First-principles data

intermetallic SrInBi [P3m1] by DFT-HSE06 -> calculated least direct gap 0.66 eV, calculated band gap with spin-orbit coupling 0.00 eV